r²SCAN+rVV10 run on fluorinated monoclinic HfO2(001), with 7.6 bridging F per nm², C atom (bonded to 3 H and N; one of 2 alike) of intact adsorbed SiMe3(NMe2), coverage 0.95 per nm² (remark: one of several forms of this termination; the surface is metastable, as it has a lower form) finished: smallest bond length d(C–H) = 1.09 Å, longest C-H bond distance = 1.10 Å, bond length d(C-N) = 1.49 Å, height h above the top non-H atom of the adsorbate-free slab = 1.9 Å
DFT-LDA run on layered hexagonal phase of AlN containing calcium at 16.7% and hafnium at 16.7% of the cation sites, constrained to stay flat, epitaxially strained to the (0001) plane of the wurtzite phase at +2% biaxial strain, single Al₃₂Ca₈Hf₈N₄₈ SQS (remark: not checked against measurements) finished: unit-cell edge length a = 3.343 Å, unit-cell edge c = 4.469 Å
DD-r²SCAN run on c-Si, (Au_Si + Al_Si) complex, most stable configuration of each charge state finished: minimum eigenvalue of the elastic dipole tensor P(q = +1), electron chemical potential at the VBM (positive for a defect that expands the host) = -0.1 eV, intermediate principal value of the force dipole tensor (elastic dipole, positive for dilation of the crystal) in the +1 charge state, EF at the valence band top = 3.0 eV, P1 in the +1 charge state for EF = Ev (elastic dipole principal values ordered P1 ≥ P2 ≥ P3, positive for dilatation of the crystal) = 10.8 eV
PBE0-D3(BJ)/SMD//B3LYP-D4 run on the aqueous cleavage of the Ge-O bond of Ge(GeH3)(OH)2-OGeH3 (a cluster model of germanium's native oxide) by HF with H3O⁺, 3 further explicit waters, etchant at 1 mol/L, its parts already together, associative path (remark: this method missed its lab check) finished: overall free-energy barrier ΔG‡ (25 °C, largest climb from the reactants or any earlier minimum) = 28.0 kJ mol⁻¹, log10 of the per-bond transition state theory rate in s⁻¹ at 25 °C with 1 M preformed etchant complex = 7.9